N-decorated asymmetric Σ75 (3 4̄ 0)/(2 1̄1 10) GB (52.2°) in fcc Cu, lowest configuration found in the search, areal density 4.17 solute atoms/nm² | r2SCAN meta-GGA (remark: the solute changed the boundary's structure) | nearest-neighbor N-Cu distance (shortest) 1.89 Å | mean Bader charge on solute N -1.24 e | mean Voronoi cell volume of solute N 8.2 Å^3
a-In–Ga–Zn–O with cation ratio In:Ga:Zn = 2:1:2, Ga atom (bonded to 4 O; 2.93 Å from the defect) at interstitial H (charge +1; as a hydroxyl; nearest metals Ga at 2.3 Å, Zn at 2.4 Å, Ga at 2.5 Å, Ga at 2.9 Å and In at 3.3 Å) | r2SCAN meta-GGA (remark: such values missed their lab check; a learned potential made the glass; includes a lasting rearrangement of the glass) | ⁷¹Ga quadrupole coupling constant (C_Q) 14.0 MHz | asymmetry parameter η of the electric field gradient tensor 0.33